gaseous Ru(allyl)Cl(CO)2⁻, doublet, anion of: (allyl)dicarbonylchlororuthenium; ωB97X-D3(BJ); Hirshfeld partial charge on ruthenium 0.24 e; Hirshfeld charge of the allyl group -0.35 e; Hirshfeld partial charge on chlorine -0.47 e; minimum Hirshfeld charge on a single CO ligand -0.24 e; most positive Hirshfeld charge on a single CO ligand -0.19 e; Hirshfeld spin population on the Ru atom 0.71
amorphous InZnO_x (In/Zn = 5/1), O vacancy (charge +1; the missing O was bonded to 1 In and 2 Zn; nearest metals Zn at 1.8 Å, In at 2.0 Å, Zn at 2.3 Å, In at 3.1 Å and In at 3.6 Å); r²SCAN (remark: not checked against measurements; a learned potential made the glass; it may ionize in a larger cell; this form is never the stable one in HSE06); overall ESR hyperfine broadening from In, Ga and H nuclei (standard deviation σ) 213.1 mT; rms width of the whole ESR spectrum from In, Ga and H hyperfine coupling with the dominant nucleus omitted 15.9 mT; unpaired-spin participation ratio relative to the cell size (about 170 atoms) 0.061
amorphous InGaZnO4 (cooled at 270 K/ps), O atom (bonded to 2 Ga and 2 Zn; 3.56 Å from the defect) at interstitial H (charge +1; as a hydroxyl; nearest metals Ga at 2.4 Å, Zn at 2.5 Å, Zn at 2.6 Å, In at 2.9 Å and Zn at 2.9 Å); LAK on r2SCAN geometries (remark: such values missed their lab check; a learned potential made the glass; includes a lasting rearrangement of the glass); electric quadrupole coupling constant C_Q of the O-17 nucleus -4.21 MHz
bare molybdenum(110), reaction SiH2(NEt2)2 → C8H21N2Si* + H* (by C-H scission; SiH2(NEt2)2 = bis(diethylamino)silane) at a full inhibitor layer of butanethiol (bound by BuSH → C4H9S* + ½ H2; 5.9 per nm²), less one molecule per cell,, in-plane cell area 1.54 nm²; optB88-vdW//r2SCAN+rVV10 (remark: not checked against measurements; an unconfirmed saddle); ΔE‡ relative to the separated reactants 0.96 eV; activation barrier relative to the adsorbed state 1.73 eV; change in transition-state energy on inhibition, inhibited minus uninhibited, most favourable site on each surface 3.39 eV